DFT results

Crystal, Space group, Case, Functional, Remark, Result
AlO₃Ti, P3m1, at a pressure of 4.5 GPa, r²SCAN, -, total magnetic moment per atom 0.20 Bohr magnetons per atom
HfZr3Se8, Amm2, -, r²SCAN, -, V/N 24.0 Å³ per atom
AgBa₆In, P6̄m2, at a pressure of 1.5 GPa, r²SCAN+SOC, -, computed electronic band gap 0.00 eV
Co₃RuSi₈, R3̄m, -, SevenNet-0 (machine-learned potential), -, formation enthalpy -0.45 eV/atom
ordered Mg₀.₇₅Zn₀.₂₅O, Cmmm, -, GGA-PBE, -, V/N 9.7 Å³ per atom
TiReSe4, P-6m2, -, rev-vdW-DF2, -, formation enthalpy -0.58 eV/atom
BrFNa, I4/mmm, -, PBE0, -, computed Eg^dir 3.089 eV
Ge₃Pb, P3m1, -, PET-OMAD-S (machine-learned potential), -, lowest optical phonon frequency at Γ (imaginary shown as negative) 24.02 1/cm
ordered PbZr₀.₅Ti₀.₅O₃, P4mm, -, DFT-LDA, doubtful, average electron effective mass 0.80 mₑ
Cd₂Na₆Zn, C2/m, -, GGA-PBE, -, V/N 28.8 Å³ per atom
ordered Cd₀.₂₅Mg₀.₂₅Zn₀.₅Se, P4̄2m, (110) in-plane biaxial strain of +1.6%, GGA-PBEsol, -, mh* (harmonic average over directions) 0.247 mₑ
CdSeMoO6, -, "sheet, -1.5% biaxial strain in its plane", r²SCAN, -, average nearest-neighbor distance ⟨dNN⟩ 1.804 Å; geometric thickness (center to center of the outermost atoms) 7.954 Å; minimum first-shell distance around Cd 2.203 Å; maximum first-shell Cd–neighbour separation r_max 2.203 Å